Q: What does r2SCAN+D3(BJ)-ATM give for orthorhombic Ca$_2$ZrO$_4$ (Pbam)?
A: The hole mass (harmonic mean over directions) is 1.741 m_e.

Q: What does LDA (VWN) give for orthorhombic Ba$_2$SrCaTe$_4$ (Cmmm)?
A: The hole mass (harmonic mean over directions) is 0.341 m_e.

Q: What does optB88-vdW give for monoclinic MgCdZn$_2$S$_4$ (Cm)?
A: The hole mass (harmonic mean over directions) is 0.439 m_e.

Q: What does SOGGA give for trigonal Hg$_3$Al$_3$S$_3$I$_2$Br (P31m)?
A: The hole mass (harmonic mean over directions) is 0.539 m_e, the shear modulus (Hill average) is 10.73 GPa, the Young's modulus (Hill average) is 27.18 GPa, the highest zone-centre vibration of the computed cell is 474.2 cm⁻¹, the energy of mixing from HgAlSBr and HgAlSI in the P3m1 structure is -5.083 meV/atom and the Poisson's ratio (Hill average) is 0.267.